First-principles data

CaMg2Cu2 (Cmc21); LDA (remark: doubtful); DOS within ~0.2 eV of E$_{F}$ 0.482 states/eV per atom